Simulation summary

We ran r2SCAN+rVV10, against HSE06's band edges on a H$_{i}$ center in KZrSe$_{2}$F [P2$_{1}$/m, No. 11] and found that its depth of the defect's deepest level from the nearer band edge is 0.38 eV, its position of the defect's donor level below E$_{CBM}$ is 0.38 eV and its acceptor level above the VBM is 1.55 eV. When 1.8 µm of GaP, doped to 1e16 cm⁻³ is calculated with PBEsol, the formation energy with respect to the binary compounds is 0.0 meV per atom. When TiO(SeO$_{4}$) [P4/n, No. 85] is calculated with r2SCAN+rVV10, the enthalpy of formation is -1.8 eV per atom. We ran PBEsol on Si: silicon with 1 C and 2 Si added, structure fcaac3 and found that its E − E$_{start}$ is -3.97 eV. We ran r2SCAN+rVV10 on Na$_{4}$Li$_{2}$SnO$_{5}$(100) [I4mm, No. 107] and found that its E$_{surf}$ is 1.2 J/m2. When a crystal of AlSb grown at anion share 0 and a temperature of 900 °C, with germanium doping of 10^19 per cm³ is calculated with HSE (33% exact exchange) defect energies in mass action, the log10 of the p-type carrier density in 1/cm³ is 19.00, the log10 dopant solubility [cm^-3] is 19.99 and the μ − μ$_{sat}$ is -0.466 eV. We ran r²SCAN on RaNiSi [C2/m, No. 12] and found that its enthalpy of formation is -0.4 eV per atom. When SrCdClF3 [P4/nmm] is calculated with r²SCAN, the enthalpy of formation is -3.0 eV per atom. We ran r²SCAN on the (010) surface of Ti3Ir9Pt6H2 [C222] and found that its electron work function is 5.7 eV. We ran r²SCAN on Li$_{6}$TlSbO$_{6}$ [R$\bar{3}$m, No. 166] and found that its elongation of the Wulff polyhedron is 1, its Wulff shape flatness is 1.4, its Wulff area ratio A$_{hkl}$/A$_{total}$ for the dominant form is 99 %, its weighted surface energy of the Wulff shape is 0.49 J/m2, its formation energy of a 5 nm nanoparticle is -1.835 eV per atom and its sphericity (Wulff construction) is 0.79. When Ba$_{3}$Mg$_{6}$Bi$_{5}$Sb [Pnma, No. 62] is calculated with HSE06, the atomic volume is 33 Å^3/atom. When Li$_{2}$Mg$_{3}$F$_{8}$ [C2/m, No. 12] is calculated with r2SCAN, with faces that a learned potential relaxed and DFT didn't, the nanoparticle formation energy ΔE$_{f}$ at a size of 5 nm, using slab models relaxed only with a machine-learned interatomic potential is -3.556 eV per atom.